{"compound": "clean α-Al2O3(0001)", "system": "O atom (bonded to Mo, and to Al of the surface) of intact adsorbed MoOCl4, adsorbed at an areal density of 0.73/nm²", "method": "r2SCAN on r2SCAN+rVV10 geometries", "remark": "partly dissociated, with a bond stretched by over 18%; a bond of the surface opens", "ground-state Bader charge of O [e]": -0.94}
{"compound": "α-cristobalite SiO2(101) with 4.9 single silanols per nm²", "system": "surface O atom (bonded to Si; accepting an H bond from N, accepting an H bond from O; level with the adsorbate-free surface's top heavy atom) beside reacted Zr(NEtMe)4 (turned into C12H34N4Zr (with H2 from the slab, on O)), coverage 0.61 per nm²", "method": "r2SCAN on r2SCAN+rVV10 geometries", "remark": "other products may be lower", "ground-state Bader charge of O [e]": -1.54, "Q_Bader of O (final state, incl. core-hole charge) [e]": -0.86}
{"compound": "hydroxylated monoclinic HfO2(-111), with 2.3 terminal OH and 2.3 bridging OH per nm²", "system": "surface O atom (bonded to H and Hf, and to Hf of the adsorbate; donating an H bond to Br; 0.1 Å above the adsorbate-free surface's top heavy atom) beside reacted HfBr4 (split into Br3Hf (on Hf and O) and Br (on Hf)), coverage 0.76 per nm²", "method": "r2SCAN on r2SCAN+rVV10 geometries", "remark": "other products may be lower", "ground-state Bader charge of O [e]": -1.31, "Q_Bader of O (final state, incl. core-hole charge) [e]": -0.82}